Simulation summary

BaO3Tc (space group #221), u: 4.0, j: 0.53, double counting: following, bands: r2scan, kelvin: 600 by r2SCAN+DMFT at 600 K with U = 4 eV and J = 0.53 eV, paramagnetic -> max. long-lived local moment mz (DMFT, PM phase) 2.36 μ_B, largest instantaneous local magnetic moment along one axis from DMFT 2.65 μ_B
MnO7P2 (space group #205), double counting: following, bands: pbesol, kelvin: 600 by PBEsol+DMFT at 600 K, paramagnetic -> max. long-lived local moment mz (DMFT, PM phase) 2.93 μ_B, largest instantaneous local magnetic moment along one axis from DMFT 3.12 μ_B
O3ScV (space group #62), double counting: following, bands: r2scan, kelvin: 600 by r2SCAN+DMFT at 600 K, paramagnetic -> max. long-lived local moment mz (DMFT, PM phase) 1.91 μ_B
B2CuO4 (space group #136), double counting: following, bands: pbesol, kelvin: 600 by PBEsol+DMFT at 600 K, paramagnetic -> max. long-lived local moment mz (DMFT, PM phase) 0.90 μ_B, largest instantaneous local magnetic moment along one axis from DMFT 0.94 μ_B
CuO3Si (space group #51), u: 9.4, double counting: following, bands: pbesol, kelvin: 600 by PBEsol+DMFT at 600 K with U = 9.4 eV, paramagnetic -> max. long-lived local moment mz (DMFT, PM phase) 0.86 μ_B, largest instantaneous local magnetic moment along one axis from DMFT 0.94 μ_B
BeCuO2 (space group #131), double counting: following, bands: pbesol, kelvin: 600 by PBEsol+DMFT at 600 K, paramagnetic -> max. long-lived local moment mz (DMFT, PM phase) 0.80 μ_B, largest instantaneous local magnetic moment along one axis from DMFT 0.94 μ_B
monoclinic CuO, double counting: following, bands: r2scan, kelvin: 600 by r2SCAN+DMFT at 600 K, paramagnetic -> max. long-lived local moment mz (DMFT, PM phase) 0.82 μ_B
CrVO3 (space group R32), double counting: following, bands: r2scan, kelvin: 600 by r2SCAN+DMFT at 600 K, paramagnetic -> max. long-lived local moment mz (DMFT, PM phase) 2.87 μ_B
NiAs-type TeV, double counting: following, kelvin: 600 by r2SCAN+DMFT at 600 K, paramagnetic -> max. long-lived local moment mz (DMFT, PM phase) 2.90 μ_B
O6ScTi3 (space group #206), double counting: following, bands: r2scan, kelvin: 600 by r2SCAN+DMFT at 600 K, paramagnetic -> max. long-lived local moment mz (DMFT, PM phase) 0.93 μ_B, largest instantaneous local magnetic moment along one axis from DMFT 1.31 μ_B
AlB3Mo2O9 (space group #15), double counting: following, bands: r2scan, kelvin: 600 by r2SCAN+DMFT at 600 K, paramagnetic -> max. long-lived local moment mz (DMFT, PM phase) 2.85 μ_B
MoN2Ni (space group #194), double counting: following, bands: r2scan, kelvin: 600 by r2SCAN+DMFT at 600 K, paramagnetic -> max. long-lived local moment mz (DMFT, PM phase) 1.72 μ_B, largest instantaneous local magnetic moment along one axis from DMFT 1.81 μ_B
Cu3(AsO4)2 (space group P-1), double counting: following, bands: r2scan, kelvin: 600 by r2SCAN+DMFT at 600 K, paramagnetic -> max. long-lived local moment mz (DMFT, PM phase) 0.88 μ_B
O7Si2V2 (space group #2), double counting: following, bands: r2scan, kelvin: 600 by r2SCAN+DMFT at 600 K, paramagnetic -> max. long-lived local moment mz (DMFT, PM phase) 1.98 μ_B, largest instantaneous local magnetic moment along one axis from DMFT 2.14 μ_B
Cu3MgO12Si4 (space group #53), double counting: following, bands: r2scan, kelvin: 600 by r2SCAN+DMFT at 600 K, paramagnetic -> max. long-lived local moment mz (DMFT, PM phase) 0.87 μ_B, largest instantaneous local magnetic moment along one axis from DMFT 0.94 μ_B
FeMgMoO4 (space group #74), double counting: following, kelvin: 600 by r2SCAN+DMFT at 600 K, paramagnetic -> max. long-lived local moment mz (DMFT, PM phase) 4.75 μ_B
KMoO2 (space group R-3m), double counting: following, kelvin: 600 by r2SCAN+DMFT at 600 K, paramagnetic -> max. long-lived local moment mz (DMFT, PM phase) 2.74 μ_B, largest instantaneous local magnetic moment along one axis from DMFT 2.91 μ_B
OV (space group #194), double counting: following, bands: r2scan, kelvin: 600 by r2SCAN+DMFT at 600 K, paramagnetic -> max. long-lived local moment mz (DMFT, PM phase) 2.80 μ_B, largest instantaneous local magnetic moment along one axis from DMFT 2.89 μ_B
Al3MoO6 (space group #146), double counting: following, bands: r2scan, kelvin: 600 by r2SCAN+DMFT at 600 K, paramagnetic -> max. long-lived local moment mz (DMFT, PM phase) 2.80 μ_B, largest instantaneous local magnetic moment along one axis from DMFT 2.97 μ_B
tetragonal spinel Cu2GeO4, double counting: following, bands: pbesol, kelvin: 600 by PBEsol+DMFT at 600 K, paramagnetic -> max. long-lived local moment mz (DMFT, PM phase) 0.90 μ_B, largest instantaneous local magnetic moment along one axis from DMFT 0.95 μ_B
Ba2MoNbO6 (space group #141), double counting: following, bands: r2scan, kelvin: 600 by r2SCAN+DMFT at 600 K, paramagnetic -> max. long-lived local moment mz (DMFT, PM phase) 2.53 μ_B, largest instantaneous local magnetic moment along one axis from DMFT 2.76 μ_B
Mo2O5 (space group #15), double counting: following, kelvin: 600 by r2SCAN+DMFT at 600 K, paramagnetic -> max. long-lived local moment mz (DMFT, PM phase) 2.50 μ_B, largest instantaneous local magnetic moment along one axis from DMFT 2.73 μ_B
CuF4Pb (space group #140), double counting: following, bands: r2scan, kelvin: 600 by r2SCAN+DMFT at 600 K, paramagnetic -> max. long-lived local moment mz (DMFT, PM phase) 0.93 μ_B, largest instantaneous local magnetic moment along one axis from DMFT 0.97 μ_B
Mg5Ni2O8 (space group #71), double counting: following, bands: r2scan, kelvin: 600 by r2SCAN+DMFT at 600 K, paramagnetic -> max. long-lived local moment mz (DMFT, PM phase) 1.87 μ_B, largest instantaneous local magnetic moment along one axis from DMFT 1.91 μ_B
Nb4Fe5Sb4 (space group P-43m), double counting: fixed, bands: r2scan, kelvin: 600 by r2SCAN+DMFT at 600 K with a fixed double counting, paramagnetic -> max. long-lived local moment mz (DMFT, PM phase) 1.81 μ_B, largest instantaneous local magnetic moment along one axis from DMFT 2.16 μ_B